compound & space group & system & method & remark & result \\
\hline
La2CoIrO6 & P21/c & (010) surface, ending in half a plane of O over half a plane of O and La & r2SCAN & - & μ$_{loc}$ (topmost Co atoms) 2.30 μB; μ$_{loc}$ (topmost Ir atoms) 0.66 μB \\
PbCuLa & P6$_3$/mmc & - & r2SCAN & - & minimum Cu–Pb interatomic distance 2.68 Å; minimum La–Cu interatomic distance 3.39 Å \\
In$_5$Ba$_2$P$_5$ & Pnma & hydrogen interstitial defect & HSE06 & - & (+1/-1) thermodynamic transition level above the valence band edge 0.16 eV; (+1/-1) thermodynamic transition level below the conduction band edge 0.69 eV \\
(1 0 0)-oriented Bi$_4$NbTi$_4$ surface & I4/m & top layer Bi, then Ti & r2SCAN & - & E$_{vac}$ − E$_F$ 4.14 eV \\
VMgCuO$_4$ & Cmcm & magnesium-on-vanadium antisite & r2SCAN with HSE06 band edges & further charges may be stable & (-2/-3) thermodynamic transition level above the valence band edge 2.25 eV; (-2/-3) thermodynamic transition level below the conduction band edge 0.38 eV \\
(1 0 1)-oriented Sb$_4$As$_2$Se$_3$ surface & C2/m & top layer SbAs (out of Sb$_4$As$_2$Se$_3$), then Sb$_3$AsSe$_3$ (out of Sb$_4$As$_2$Se$_3$) and Sb$_4$As$_2$Se$_3$ & r2SCAN+rVV10 & - & E$_{vac}$ − E$_F$ 4.73 eV \\
strontium selenite & P2$_1$/c & nitrogen on the oxygen site, Wyckoff 4e, x = 0.35, y = -0.06, z = 0.77 & HSE06 & - & (+3/+2) thermodynamic transition level above the valence band edge 0.58 eV; (+3/+2) thermodynamic transition level below the conduction band edge 5.31 eV; (+2/+1) thermodynamic transition level above the valence band edge 1.00 eV; (+2/+1) thermodynamic transition level below the conduction band edge 4.89 eV; (+1/0) thermodynamic transition level above the valence band edge 1.20 eV; (+1/0) thermodynamic transition level below the conduction band edge 4.69 eV \\
(0 1 1)-oriented Ga$_3$Ba$_3$Si surface & Imm2 & top layer Ba, then Ga and Si and, on the other side, top layer Ba, then Ba, Ga and Ga & r2SCAN & - & average surface energy of the two slab faces 0.72 J/m²; half the trace of the mean surface stress tensor (tensile positive) 0.6 N/m \\